First-principles data

compound & symmetry & theory & calculated band gap [eV] \\
\hline
monoclinic NaLiBa$_2$B$_{12}$Se$_2$ & C2/m & HSE06 & 0.96 \\
monoclinic AgGe$_{23}$O$_{47}$ & Pm & HSE06 & 2.50 \\
triclinic Ca$_3$ZnO$_4$ & P$\bar{1}$ & r²SCAN & 3.46 \\
triclinic Zn$_4$GaAl$_5$S$_{12}$ & P1 & HSE06 & 3.90 \\